DFT results

formula  case  functional  remark  result
tetragonal SrTiO<sub>3</sub>(001), SrO-ended, hydroxylated and restructured, bearing OH bridged between two Sr as well as lattice OH, with 6.6 OH nm⁻² replaced by Cl  lateral cell area of 1.21 nm²  r2SCAN+rVV10  a rebuilt layer, which a real surface needn't reach; from a provisional projection  baseline mean ICOHP per surviving Ti–O back bond, prior to modification, surface Ti that goes on to bond 1 added Cl -4.65 eV; mean ICOHP of remaining titanium–oxygen back bonds after the modification at surface Ti attached to 1 added Cl -5.02 eV
initially bare rutile SnO2(110), after replacing 1.6 O per nm² by S  lateral cell area of 1.29 nm²  r2SCAN+rVV10  from a provisional projection; sensitive to the slab's thickness  baseline mean ICOHP per surviving Sn–O back bond, prior to modification, surface Sn that goes on to bond 1 added S -4.31 eV; mean ICOHP of remaining tin–oxygen back bonds after the modification at surface Sn attached to 1 added S -4.27 eV